Simulation summary

Task: estimate the r²SCAN result for SmPt3B (P4mm).
Answer: average interband contribution to Im(ε) in the 800–2500 nm range 29

Task: estimate the r²SCAN result for Ti2GaC MAX phase.
Answer: average interband contribution to Im(ε) in the 800–2500 nm range 22

Task: estimate the r²SCAN result for CaAg2Au10 (Fmmm).
Answer: average interband contribution to Im(ε) in the 800–2500 nm range 45

Task: estimate the r²SCAN result for HfZr3C3N (R3m).
Answer: average interband contribution to Im(ε) in the 800–2500 nm range 14

Task: estimate the r²SCAN+rVV10 result for BaN (C2/m).
Answer: average interband contribution to Im(ε) in the 800–2500 nm range 8.8

Q: What does r²SCAN give for Y6GeAs5 (C2/m)?
A: The average interband contribution to Im(ε) in the 800–2500 nm range is 15.

Task: estimate the r²SCAN result for ScHfIn2 (P4/mmm).
Answer: average interband contribution to Im(ε) in the 800–2500 nm range 23

Q: What does r²SCAN give for Y3Al2Sn4 (C2/m)?
A: The average interband contribution to Im(ε) in the 800–2500 nm range is 28.

Q: What does r²SCAN give for Mg2Pd2Au7 (Immm)?
A: The average interband contribution to Im(ε) in the 800–2500 nm range is 31.

Q: What does r²SCAN give for Mg4In5 (I4/mmm)?
A: The average interband contribution to Im(ε) in the 800–2500 nm range is 81.

Task: estimate the r²SCAN result for orthorhombic cobalt diantimonide.
Answer: average interband contribution to Im(ε) in the 800–2500 nm range 9.0

Q: What does r²SCAN+rVV10 give for Y8As3Te4Se (R-3m)?
A: The average interband contribution to Im(ε) in the 800–2500 nm range is 9.9.